We ran PW91 on PdCd₃ (Pm-3m) (+1.5% strain applied along the [001] axis) and found that its electronic density of states near the Fermi level (within about 0.2 eV) is 0.320 states/eV per atom, its Fermi velocity averaged over the Fermi surface is 11.70 10⁵ m/s, its energy difference ΔE with respect to the unstrained lattice is 0.429 meV atom⁻¹ and its uniaxial tensile stress (negative in compression) is 0.416 GPa.
We ran DFT (PBE) on Ti3Bi (P63/mmc) (+2% biaxial strain in the (0001) plane) and found that its electronic density of states near the Fermi level (within about 0.2 eV) is 1.614 states/eV per atom, its energy difference ΔE with respect to the unstrained lattice is 7.392 meV atom⁻¹ and its average of the two in-plane principal stresses (tension taken as positive) is 2.997 GPa.
We ran r2SCAN meta-GGA on RuPdGe (P4/nmm) and found that its electronic density of states near the Fermi level (within about 0.2 eV) is 0.721 states/eV per atom and its spin polarisation near the Fermi level is -24.68 %.
When Ag₃Cu₃Sn₂ (Pm) (uniaxially strained by +2% along [001], zero transverse strain) is calculated with DFT (PBE), the electronic density of states near the Fermi level (within about 0.2 eV) is 0.292 states/eV per atom and the uniaxial tensile stress (negative in compression) is 2.097 GPa.
When InScAsI (P-6m2) (at 2 GPa) is calculated with r2SCAN+rVV10, the electronic density of states near the Fermi level (within about 0.2 eV) is 0.495 states/eV per atom.
We ran DFT (PBE) on Ir₂Pt₂GeSi (P3m1) and found that its electronic density of states near the Fermi level (within about 0.2 eV) is 0.502 states/eV per atom.
We ran DFT-LDA on MoPBr (P-6m2) and found that its electronic density of states near the Fermi level (within about 0.2 eV) is 0.853 states/eV per atom.
When MnFe₂Co₂ (Fmmm) (biaxial ε∥ = -3%, (001) plane) is calculated with DFT (PBE), the electronic density of states near the Fermi level (within about 0.2 eV) is 1.322 states/eV per atom, the spin polarisation near the Fermi level is -16.52 %, the maximum site-projected spin moment is 2.235 μB and the average of the two in-plane principal stresses (tension taken as positive) is -13.97 GPa.
We ran DFT (PBE) on MnBO3 (R-3c) and found that its electronic density of states near the Fermi level (within about 0.2 eV) is 0.244 states/eV per atom, its spin polarisation near the Fermi level is 100 % and its maximum site-projected spin moment is 3.772 μB.
We ran DFT (PBE) on Ti₄Co₅Ni (P4/mmm) (remark: doubtful) and found that its electronic density of states near the Fermi level (within about 0.2 eV) is 1.086 states/eV per atom and its maximum site-projected spin moment is 0.980 μB.
When Pd₅InAs (P4/mmm) (biaxial ε∥ = +2%, (001) plane) is calculated with DFT (PBE), the electronic density of states near the Fermi level (within about 0.2 eV) is 0.211 states/eV per atom, the energy difference ΔE with respect to the unstrained lattice is 8.421 meV atom⁻¹ and the average of the two in-plane principal stresses (tension taken as positive) is 3.874 GPa.
When FeMnCdPb (P4mm) (at 6 GPa) is calculated with WC, the electronic density of states near the Fermi level (within about 0.2 eV) is 0.868 states/eV per atom, the Fermi velocity averaged over the Fermi surface is 2.774 10⁵ m/s, the spin polarisation near the Fermi level is -53.85 % and the maximum site-projected spin moment is 3.369 μB.
We ran DFT (PBEsol) on C15 EuAl₂ (remark: doubtful) and found that its electronic density of states near the Fermi level (within about 0.2 eV) is 1.244 states/eV per atom and its spin polarisation near the Fermi level is 64.91 %.
When VPd₃ (Pm-3m) is calculated with revPBE, the electronic density of states near the Fermi level (within about 0.2 eV) is 1.258 states/eV per atom, the Fermi velocity averaged over the Fermi surface is 2.214 10⁵ m/s, the spin polarisation near the Fermi level is 85.45 % and the maximum site-projected spin moment is 1.421 μB.
When Ta₂W₂Mo (Fmm2) (-2.4% strain applied along the [001] axis) is calculated with r2SCAN meta-GGA, the electronic density of states near the Fermi level (within about 0.2 eV) is 0.535 states/eV per atom.
We ran DFT (PBE) on Ge2SiC (Pmm2) (at 12 GPa) and found that its electronic density of states near the Fermi level (within about 0.2 eV) is 0.134 states/eV per atom.
When AlB₂ (P6/mmm) (biaxial ε∥ = -3%, (0001) plane) is calculated with r2SCAN meta-GGA, the electronic density of states near the Fermi level (within about 0.2 eV) is 0.118 states/eV per atom, the energy difference ΔE with respect to the unstrained lattice is 34.18 meV atom⁻¹ and the average of the two in-plane principal stresses (tension taken as positive) is -22.39 GPa.
We ran PBE+D3(BJ) on ReSSe (P-3m1) and found that its electronic density of states near the Fermi level (within about 0.2 eV) is 0.573 states/eV per atom.
When Ru2Rh (Cmcm) (-3% biaxial strain in the (100) plane) is calculated with r2SCAN meta-GGA, the electronic density of states near the Fermi level (within about 0.2 eV) is 0.789 states/eV per atom, the energy difference ΔE with respect to the unstrained lattice is 54.12 meV atom⁻¹ and the average of the two in-plane principal stresses (tension taken as positive) is -21.59 GPa.
We ran PBE+SOC on face-centered cubic Ag (remark: doubtful) and found that its electronic density of states near the Fermi level (within about 0.2 eV) is 0.257 states/eV per atom.
We ran LAK on In₄AlN₃Sb₂ (R3m) (remark: doubtful) and found that its electronic density of states near the Fermi level (within about 0.2 eV) is 0.197 states/eV per atom.
When Y₃GaC (Pm-3m) is calculated with r2SCAN meta-GGA (remark: doubtful), the electronic density of states near the Fermi level (within about 0.2 eV) is 0.119 states/eV per atom.
We ran SCAN on Cs₄Sn₃S₃ (Fmm2) (remark: doubtful) and found that its electronic density of states near the Fermi level (within about 0.2 eV) is 0.305 states/eV per atom.
We ran PW91 on PbSnPF (Amm2) (at 2 GPa) and found that its electronic density of states near the Fermi level (within about 0.2 eV) is 0.246 states/eV per atom and its Fermi velocity averaged over the Fermi surface is 5.615 10⁵ m/s.